{"compound": "SrNi3Ga2", "space_group": "P6/mmm", "method": "r²SCAN", "Sr 4d contribution to N(E_F) in states per eV per Sr atom": 0.12, "Ni 3d contribution to N(E_F) in states per eV per Ni atom": 0.25, "Ga 4s contribution to N(E_F) in states per eV per Ga atom": 0.032, "Ga 4p contribution to N(E_F) in states per eV per Ga atom": 0.22}